First-principles data

With r2SCAN with HSE06 band edges, we obtain for W on Ta's site in MgTa2O6 (space group Pbcn) (in the growth that favours it most) a defect formation energy at the valence band maximum (q = +1) of -3.39 eV, a defect formation energy at the valence band maximum (q = 0) of 0.64 eV, a defect formation energy at the valence band maximum (q = -1) of 5.67 eV, a defect formation energy at the valence band maximum (q = -2) of 10.91 eV and a defect formation energy at the valence band maximum (q = -3) of 16.30 eV.